When the Al_Si–Ga_Si center in α-quartz silicon(IV) oxide (charge -1, spin 1/2, about C1 symmetry, nucleus: Si with 4 O at 1.58 to 1.62 Å, 3.91 Å from the atom with the most spin) is calculated with PBEsol on HSE06 geometries (remark: the isotropic part lacks core polarization), the isotropic part of the ²⁹Si hyperfine tensor is 4.30 MHz and the anisotropic part b of the silicon-29 hyperfine interaction (where A∥ = a + 2b) is -0.43 MHz. When wurtzite GaN with Mg on 16.7% of the cation sites and Sn on 16.7% of the cation sites (stress-free, one quasi-random Ga32Mg8Sn8N48 cell, single domain) is calculated with r²SCAN+rVV10 (remark: not checked against measurements), the stiffness coefficient C11 is 304 GPa, the stiffness coefficient C12 is 123 GPa, the stiffness coefficient C13 is 94 GPa, the stiffness coefficient C33 is 315 GPa and the stiffness coefficient C44 is 81 GPa. When the Mn_Ti defect in tetragonal strontium titanium trioxide (charge -1, spin 2, about C1 symmetry, nucleus: O with 1 Ti at 1.93 Å, 1 Mn at 1.95 Å and 4 Sr at 2.62 to 2.87 Å, 1.95 Å from the atom with the most spin) is calculated with HSE06 (remark: some of the distortion may be the host's own), the a_iso(¹⁷O) is -2.49 MHz, the anisotropic ¹⁷O hyperfine coupling constant b (A∥ = a + 2b) is 0.93 MHz, the ¹⁷O nuclear quadrupole coupling e²Qq/h is -2.87 MHz, the quadrupolar asymmetry parameter ηQ is 0.11, the local spin population from Voronoi analysis is 0.025 electrons and the site-projected net spin of s character (PAW sphere) is 0.001 electrons. We ran rev-vdW-DF2 on SiH₃CH₃ adsorbed on Ni-terminated δ-Ni₂Si(100) (axes b < a < c) precovered with 5.7 CO per nm² (in-plane cell area 1.05 nm²) (remark: the layer rearranges into a higher form than its reference, and a lower one may exist) and found that its shortest adsorbate-to-substrate Si–Ni bond distance is 2.29 angstrom, its shortest adsorbate-to-substrate H–Ni bond distance is 1.56 angstrom, its longest C–H bond in the adsorbed species is 1.10 angstrom, its intra-adsorbate C–Si bond length is 1.87 angstrom and its longest Si–H bond in the adsorbed species is 1.77 angstrom. We ran binary-encounter-Bethe (BEB) theory on G0W0 levels//ωB97X-D3(BJ) on gaseous PO(OH) (name: hydroxooxophosphorus) (remark: not checked against measurements) and found that its electron energy at the peak of the ionisation cross section is 86 eV. When an ordered monolayer of the thiol C2H6S (R-SH → RS* + H*, R = ethyl, H* on a surface anion) on bare GaN(10-10) (2.43 molecules per nm², 2 per cell) is calculated with rev-vdW-DF2, the average number of bonds formed with the substrate is 1.5 per molecule and the bond length ⟨r(S_mol–Ga_surf)⟩ is 2.41 angstrom. We ran r²SCAN+rVV10 on the reaction Si-H + HBr → Si-Br + H2 of one molecule with one Si-H bond in hydrogenated amorphous silicon, with 10% H (modelled as H12Si108) (at one 1.5 Å bond picked as typical, with the attacked Si bonded to H at 1.50, Si at 2.33, Si at 2.35 and Si at 2.48 Å, and the leaving H to 1 Si) (remark: this method missed its lab check on reaction energies; a learned potential made the glass; some cells of the glass have a lower form) and found that its reaction energy (relative to the gas-phase molecule and pristine glass, by-product in the gas phase, negative if exothermic) is -0.33 eV. We ran r²SCAN on r²SCAN+rVV10 geometries on an O atom (in a molecule with no bond to the surface; bonded to C) of intact adsorbed benzaldehyde on Ru(0001)-(1×1)-H with H in all fcc hollows (θ = 0.99 nm⁻²) and found that its ground-state QTAIM charge of O is -1.15 e. When the reaction N-Ta(NMe2)4* + H → N-Ta(NMe2)3(NMeCH2)* + H2 (hydrogen abstraction by a radical; following N-H* + Ta(NMe2)5 → N-Ta(NMe2)4* + HNMe2; the grafted Ta is bonded to one N of the surface) on θ-TaN(0001) terminated by a full layer of NH at the sites of the next N layer (A = 0.89 nm² per surface cell) is calculated with r²SCAN+rVV10 (remark: not checked against measurements; its electronic state is in doubt), the TS energy vs. separated reactants is -0.12 eV, the reverse activation energy from the adsorbed products is 0.78 eV and the overall reaction barrier, maximum energy rise from any state to a subsequent state, including product desorption is 0.06 eV. We ran optB86b-vdW on a bilayer of GaSe-type Ga2SeTe (Se-Ga-Ga-Te from the bottom) in AbbA AccA stacking (stacking written from the bottom layer up, anion sites capitalized) (remark: not checked against measurements) and found that its dipole potential step (upper vacuum relative to lower vacuum) is 709.4 mV. We ran rev-vdW-DF2 on SiH₂I adsorbed on Si-terminated Mo₃Si(110) precovered with 7.4 Br per nm² (in-plane cell area 1.35 nm²) (remark: the layer rearranges into a higher form than its reference, and a lower one may exist) and found that its shortest adsorbate-surface Si-Si bond length is 2.31 angstrom, its shortest adsorbate-to-substrate Si–Mo bond distance is 2.76 angstrom, its shortest adsorbate-to-substrate H–Mo bond distance is 1.89 angstrom, its longest Si–H bond in the adsorbed species is 1.62 angstrom and its intra-adsorbate Si–I bond length is 2.45 angstrom. We ran r²SCAN ΔSCF on r²SCAN+rVV10 geometries on a surface Si atom (bonded to 3 N, and to C of the adsorbate; 0.2 Å below the adsorbate-free surface's top heavy atom; one of 3 alike) beside reacted AlEt3 (split into Al (on N) and 3 × C2H5 (on Si)) on bare β-Si₃N₄ (0001) surface (θ = 0.67 nm⁻²) (remark: its lab check passed, but had no case like this; the surface is metastable, as it has a lower form; other products may be lower) and found that its Si 2p3/2 binding energy (referenced to the vacuum level of the adsorbate-free surface, calibrated to one measured line) is 106.96 eV, its Si 2p3/2 relative binding energy (substrate line set to zero) is 0.15 eV, its Si 2p3/2 core-level shift excluding final-state screening, relative to the same line of the substrate is 0.18 eV and its core-hole screening contribution to the Si 2p3/2 BE shift relative to the substrate signal is -0.03 eV. We ran r²SCAN+rVV10 on 5-atom Bi cluster on clean Ge(100), p(2×2) asymmetric-dimer reconstruction (most stable 3D or vertical isomer) and found that its minimum Bi-Bi interatomic distance in the cluster is 2.97 angstrom, its d_min to surface Ge is 2.71 angstrom, its qB(cluster) is 0.24 e, its net spin magnetisation of the cluster by Hirshfeld partitioning is 0.8 Bohr magnetons and its metal–support adhesion energy of the whole cluster, with the free cluster held in its adsorbed shape (positive if bound) is 6.28 eV. We ran r²SCAN with a full core hole on an O atom (neighbours Ga at 1.82 Å (which has 4 O), Zn at 1.87 Å (4 O), Zn at 1.95 Å (4 O)) in amorphous In-Ga-Zn oxide (In:Ga:Zn = 1:4:1) (defect-free, quenched sample 6, rearranged to a lower form, 1 eV broadening, energy scale calibrated to ZnO's measured peak) (remark: such values missed their lab check; a learned potential made the glass) and found that its O K-edge XANES onset energy at σ = 0.25 Mb is 532.26 eV, its centroid energy of the O K-edge absorption spectrum between 528 and 548 eV is 538.38 eV, its O K-edge XAS peak position (1st of 2 peaks) is 535.9 eV and its O K-edge photoabsorption peak location (no. 2 of 2) is 543.0 eV. When a vanadium atom occupying a Ga lattice site in InGaZnO₄ (indium gallium zinc oxide) [P2/m] (Ga and Zn ordered in rows, charge 0, spin 1, about Cs symmetry, nucleus: Ga with 5 O at 1.87 to 2.15 Å, 3.09 Å from the atom with the most spin) is calculated with PBEsol on HSE06 geometries, the e²qQ/h for ⁶⁹Ga is 7.16 MHz and the local spin population from Voronoi analysis is 0.013 electrons. When the C_N–Si_Al center in wurtzite aluminium nitride [P6₃mc] (charge +1, spin 1/2, about Cs symmetry, nucleus: Al with 3 N at 1.86 to 1.87 Å and 1 C at 2.11 Å, 2.11 Å from the atom with the most spin) is calculated with DD-PBE0 on HSE06 geometries (remark: the isotropic part lacks core polarization), the isotropic ²⁷Al HFCC is 17.8 MHz and the ²⁷Al anisotropic hyperfine constant b (A∥ = a + 2b) is 15.7 MHz. We ran HSE06 on r²SCAN geometries on an O atom (bonded to 1 Ga and 3 Zn; 2.92 Å from the defect) at an O vacancy (charge +2; the missing O was bonded to 1 Ga and 3 Zn; nearest metals Zn at 1.8 Å, Zn at 2.1 Å, Zn at 2.3 Å, Ga at 2.5 Å and Zn at 3.2 Å) in gallium zinc oxide (amorphous, 1 Ga per 5 Zn) (remark: such values missed their lab check; a learned potential made the glass) and found that its ¹⁷O C_Q is -3.53 MHz. When a Ga atom (neighbours O at 1.82, 1.85 and 1.86 Å; H at 1.56 Å; nearest metal Ga at 3.01 Å; 1.56 Å from the defect) at an O vacancy holding two H (charge +2; as one H on metal and a hydroxyl; the missing O was bonded to 2 In and 2 Ga; nearest metals Ga at 1.8 Å, In at 2.4 Å, Ga at 2.4 Å, In at 2.4 Å and Ga at 3.4 Å) in amorphous In-Ga oxide (In:Ga = 3:1) is calculated with LAK on r²SCAN geometries (remark: such values missed their lab check; a learned potential made the glass), the ⁷¹Ga NMR quadrupolar coupling parameter C_Q is 16.8 MHz and the ηQ is 0.85. When the protonolysis reaction SiCl(CH₃)(NH₂)₂(g) + NH₃(g) → SiCl(NH₂)₃(g) + CH₄(g) is calculated with PW6B95-D3(BJ)//ωB97X-D3(BJ), the enthalpy change from reactants to products at 298 K is -66.7 kJ/mol. When HCHO* → CH₂* + O* on Si/Ti-terminated Ti₅Si₃(0001) is calculated with harmonic transition-state theory on r²SCAN+rVV10//rev-vdW-DF2 (remark: the same calculation in rev-vdW-DF2 missed its lab check on barriers; run without spin, with rev-vdW-DF2's change with spin added; the program warned about an electronic state), the base-10 logarithm of the forward reaction rate constant in s⁻¹ at 200 °C is 6.8, the base-10 logarithm of the forward reaction rate constant in s⁻¹ at 300 °C is 8.0, the base-10 logarithm of the forward reaction rate constant in s⁻¹ at 400 °C is 8.7 and the log₁₀ of the surface reaction probability per collision from the gas phase at 300 °C is 0.0. When the Hᵢ defect in cubic yttrium sesquioxide [Ia-3] (net spin moment: 1 μB for charge 0, 0 μB for charge -1, metastable defect configuration for charge 0) is calculated with HSE06 + one-dimensional multiphonon theory (remark: one charge is never the lowest (negative U); such values missed their lab check badly, and real capture can be far faster), the σn (direct multiphonon, 300 K, q = 0) is 4.4e-24 cm², the σn (direct multiphonon, 450 K, q = 0) is 3.2e-22 cm², the electron capture coefficient Cn at room temperature by direct multiphonon capture, initial charge state 0 is 7.1e-17 cm³/s and the local Arrhenius activation energy of the electron-capture cross-section σn at about 300 K, trap charge 0 before capture is 0.25 eV. When a Ga atom (bonded to 4 O; 2.90 Å from the defect) at interstitial H (charge -1; as a hydroxyl; nearest metals Ga at 2.5 Å, In at 2.7 Å, Ga at 2.7 Å, Ga at 2.9 Å and Ga at 2.9 Å) in indium gallium oxide (amorphous, 1 In per 5 Ga) is calculated with HSE06 on r²SCAN geometries (remark: such values missed their lab check; a learned potential made the glass; metals trap two of the electrons, and in HSE06 such forms are almost never as stable as charge +1), the ⁷¹Ga NMR quadrupolar coupling parameter C_Q is 16.1 MHz. We ran PBEsol on HSE06 geometries on the Be_Si–P_Si center in 4H-carborundum (4H polytype, charge 0, spin 1/2, on the hexagonal site of Si and the quasi-cubic site of Si, about C1 symmetry, nucleus: Si with 4 C at 1.86 to 1.90 Å, 1.86 Å from the atom with the most spin, the highest in isotropic coupling's size of 3 such) (remark: the isotropic part lacks core polarization) and found that its isotropic part of the ²⁹Si hyperfine tensor is 18.1 MHz and its anisotropic part b of the silicon-29 hyperfine interaction (where A∥ = a + 2b) is -0.99 MHz. We ran LAK on r²SCAN geometries on an O atom (bonded to 2 In and 2 Zn; 2.48 Å from the defect) at interstitial H (charge -1; as H on metal; nearest metals In at 1.8 Å, Zn at 1.9 Å, In at 2.8 Å, Zn at 2.9 Å and In at 2.9 Å) in indium zinc oxide (amorphous, 5 In per 1 Zn) (remark: such values missed their lab check; a learned potential made the glass; usually not the lowest form at this charge) and found that its ¹⁷O C_Q is 2.42 MHz.